monoclinic MgC<sub>2</sub> (C2/m, no. 12)
functional: DFT-PBEsol
calculated density: 2.254 g/cm³
mean distance to the closest neighbouring atom: 1.575 Å
unit-cell edge length a: 6.538 Å
cell length b: 3.404 Å
length of lattice vector c: 6.640 Å
β (conventional cell): 105.5 deg
experiment: MgC2 (tetragonal, ThC2 type): density 2.07 g/cm³ (X-ray)

monoclinic TlAlCl<sub>2</sub>F<sub>4</sub> (C2/m, no. 12)
functional: DFT-r2SCAN
calculated density: 4.892 g/cm³
mean distance to the closest neighbouring atom: 1.994 Å
unit-cell edge length a: 9.673 Å
cell length b: 6.307 Å
length of lattice vector c: 4.828 Å
β (conventional cell): 119.3 deg